Within r2SCAN+U, bilayer manganite Mn2LaCa2O7 is found to have an atomic volume of 11.8 A^3/atom.
Within r2SCAN meta-GGA, Y2RhIr4Ge3 (space group P-4m2) is found to have a modulus of rigidity (G) of 55.2 GPa, an elastic modulus of 151 GPa, a Poisson's ratio (μ) of 0.36, a density ρ of 11.9 g/cm^3, a bulk modulus of 182 GPa and a universal anisotropy index A^U of 0.15.
Within r2SCAN meta-GGA, BaP10 (space group Cmc2_1, no. 36) is found to have a zz component of the Ba electric-field-gradient tensor in its principal axis system of 4.35 ×10²¹ V/m², an asymmetry parameter of the electric field gradient at Ba of 0.31, a Ba quadrupolar coupling constant CQ (absolute value) of 24.8 MHz and a highest-frequency Ba NQR line of 12.6 MHz.
Fe2NiCl8 (space group C2/m, no. 12) was studied in r2SCAN+U+rVV10 shifted to the HSE06 gap, where its refractive index nb at 589 nm equals 1.88, its RI at 589 nm (6° from the c axis) equals 2.02 and its refractive index at 589 nm for light polarized almost perpendicular to the bc plane equals 2.08.
Ti6PdSe2 (space group P-62m) was studied in r2SCAN meta-GGA, where its ΔEf equals -0.69 eV atom⁻¹.
In2Zn2Ca3 (space group Cmmm, no. 65) was studied in r2SCAN meta-GGA, where its shortest Zn–Zn distance equals 2.50 Å, its shortest Zn–In bond length equals 3.02 Å, its shortest Ca–Zn bond length equals 3.10 Å and its shortest Ca–In bond length equals 3.33 Å.
AcInNa2F8 (space group P2/m, no. 10) was studied in r2SCAN meta-GGA, where its E_hull equals 71 meV atom⁻¹, its cohesive energy equals 4.67 eV atom⁻¹, its density ρ equals 5.21 g/cm^3 and its SOC-corrected formation energy equals -3.405 eV atom⁻¹.
Within r2SCAN+U shifted to the HSE06 gap, CoMgP4O12 (space group C2/c, no. 15) is found to have a n(0) of 1.61, an optical dielectric constant of 2.58, a refractive index at a wavelength of 589 nm of 1.62, a static electronic birefringence of 0.027, a 589 nm birefringence of 0.029 and a Vd of 77.
Al3Ga4Mo2 (space group C2/m, no. 12) was studied in r2SCAN meta-GGA, where its molybdenum 4d density of states at the Fermi energy per eV per molybdenum atom equals 0.88, its gallium 4s density of states at the Fermi energy per eV per gallium atom equals 0.072, its gallium 4p density of states at the Fermi energy per eV per gallium atom equals 0.14 and its aluminum 3p density of states at the Fermi energy per eV per aluminum atom equals 0.18.
Within r2SCAN meta-GGA, HfRu5Ga4 (space group P4/mmm) is found to have a resistivity–mean free path product along the worst axis of 17.8 ×10⁻¹⁶ Ω m² and a spin polarization P of the electric current of 1 %.
Sc4CS (space group Imma, no. 74) was studied in r2SCAN meta-GGA (remark: metallic, and in good metals electrons carry most of the heat), where its B/G ratio equals 1.69, its vl equals 6.48 km/s, its transverse sound velocity equals 3.73 km/s, its vm equals 4.14 km/s, its Debye characteristic temperature equals 459 K and its minimum phonon thermal conductivity equals 1.1 W m⁻¹ K⁻¹.
Al5ZnHf2 (space group Pbam, no. 55) was studied in r2SCAN meta-GGA, where its ⟨q_Bader⟩(Hf) equals 0.78 e, its ⟨q_Bader⟩(Zn) equals -0.75 e and its ⟨q_Bader⟩(Al) equals -0.16 e.
Sr5Ni2Zn5 (space group C2/m) was studied in r2SCAN meta-GGA, where its resistivity–mean free path product along the worst axis equals 24.6 ×10⁻¹⁶ Ω m².
Within r2SCAN meta-GGA, InCu3S4 (space group Pmn2_1, no. 31) is found to have a zz component of the In electric-field-gradient tensor in its principal axis system of -1.17 ×10²¹ V/m², an asymmetry parameter of the electric field gradient at In of 0.01, an In quadrupolar coupling constant CQ (absolute value) of 21.9 MHz and a highest-frequency In NQR line of 3.65 MHz.
Within r2SCAN meta-GGA, ZnPt4Rh5 (space group Pmmm, no. 47) is found to have an atomic volume of 14.3 A^3/atom.
Within r2SCAN+U, TaCoSr3O7 (space group Fmm2, no. 42) is found to have a shortest Ta–O bond length of 1.90 Å, a shortest Co–O bond length of 1.97 Å and a shortest Sr–O bond length of 2.33 Å.
Within r2SCAN+rVV10, U2MnTl2Se6 (space group C2/m, no. 12) is found to have a total DOS at the Fermi energy calculated with SOC of 0.23 per eV per atom.
CuGeSe3 (space group P2_1/m, no. 11) was studied in r2SCAN+rVV10, where its atomic volume equals 23.7 A^3/atom.
Within r2SCAN+U, FeLaPoO6 (space group P-31c, no. 163) is found to have a shortest Fe–O bond length of 2.03 Å, a shortest Po–O bond length of 2.04 Å and a shortest La–O bond length of 2.46 Å.
Within r2SCAN meta-GGA, GaPt (space group P6_3/mmc, no. 194) is found to have a D(EF) of 0.23 per eV per atom.
Within r2SCAN+rVV10, Ag2K3RbSb2 (space group Pm, no. 6) is found to have a ⟨q_Bader⟩(Rb) of 0.71 e, a ⟨q_Bader⟩(K) of 0.75 e, a ⟨q_Bader⟩(Ag) of -0.34 e and a ⟨q_Bader⟩(Sb) of -1.14 e.
Within r2SCAN+U, CoTi3V2P6O24 (space group P1, no. 1) is found to have a net magnetic moment μ of 0.25 Bohr magnetons per atom.
Al6Cu5 (space group Immm, no. 71) was studied in r2SCAN meta-GGA, where its shortest Cu–Al bond length equals 2.50 Å.
La2YZrP4 (space group P2/m) was studied in r2SCAN meta-GGA, where its stiffness matrix element C46 equals 22.3 GPa.